DFT results

vdW-DF3-opt1 gives NaClF6 in No. 148 an average volume per atom of 12.3 Å³ per atom.